{"formula": "rhombohedral indium gallium zinc oxide", "sg": "R3m", "case": "lithium replacing zinc (Li(Zn)), ordered structure, charge state -1, phonon-carrier scattering neglected, directionally averaged", "xc": "PBEsol (partly with r²SCAN force constants) + T-matrix and Boltzmann transport", "remark": "the same calculation in r2SCAN missed its lab check on dopants that give free carriers; the defect's scattering is probably a little low; the real, disordered material conducts heat much less well", "lattice contribution to the thermal conductivity at 300 K with 1 × 10¹⁷ defects per cm³ [W/m·K]": 23.2, "lattice thermal conductivity at 300 K for a defect concentration of 1 × 10¹⁸ cm⁻³ [W/m·K]": 23.2, "phonon contribution to the thermal conductivity at 300 K with 1 × 10¹⁹ defects per cm³ [W/m·K]": 22.9, "κL at 300 K with 1 × 10²⁰ defects/cm³ [W/m·K]": 21.0, "kL (300 K, defect conc. 1e21 cm⁻³) [W/m·K]": 14.7}
{"formula": "wurtzite Zn0.67Mg0.33O with Na on 4.17% of the cation sites and compensating vacancies on 2.08% of the O sites", "case": "stress-free, one quasi-random Zn30Mg16Na2O47 cell", "xc": "DFT (r2SCAN)", "remark": "not checked against measurements", "thickness-extensional coupling factor squared, k_t² [%]": 14.5}